First-principles data

formula; space group; method; result
CuTa3; P4/mmm; RPA@r²SCAN; E_form 0.1 eV atom⁻¹
MoPt5; P-62m; r²SCAN; mean atomic volume 15 Å³ per atom